Calculated properties

PaAl3 in I4/mmm was studied in DFT-r2SCAN, where its formation energy from the elements equals -0.06 eV per atom. Within DFT-r2SCAN, Pa$_3$RbO$_8$ in Amm2 (non-spin-polarized) is found to have a formation energy from the elements of -3.56 eV per atom. Within HSEsol, Cd$_2$MgTeO$_6$ in R3 is found to have a formation energy from the elements of -1.55 eV per atom. Within DFT-r2SCAN, Cu$_2$AgLiSe$_2$ in P4mm is found to have a formation energy from the elements of -0.42 eV per atom. Within DFT-r2SCAN, Fe$_{10}$Ti$_3$Si$_7$ in I4/mmm is found to have a formation energy from the elements of -0.42 eV per atom. Gd5Cr3O12 in P-1 was studied in r2SCAN+U, where its formation energy from the elements equals -3.25 eV per atom. Li2HgO2 in Fddd was studied in DFT-r2SCAN, where its formation energy from the elements equals -1.39 eV per atom. Within HSEsol, NaMg2AlTe4 in Pmn21 is found to have a formation energy from the elements of -0.89 eV per atom. Pt2TeSe3 in P3m1 was studied in DFT-r2SCAN, where its formation energy from the elements equals -0.43 eV per atom. Within optB86b-vdW, vacancy-ordered double perovskite Cs2SnCl6 in Fm-3m is found to have a formation energy from the elements of -1.76 eV per atom. FeSr$_2$O$_3$I in Cm was studied in r2SCAN+U, where its formation energy from the elements equals -2.37 eV per atom. Os$_3$TlO$_9$ in P6mm was studied in DFT-r2SCAN, where its formation energy from the elements equals -1.11 eV per atom.